InGa2SbN4 [R3m] by SevenNet-l3i5 (machine-learned potential) → formation energy 0.01 eV/atom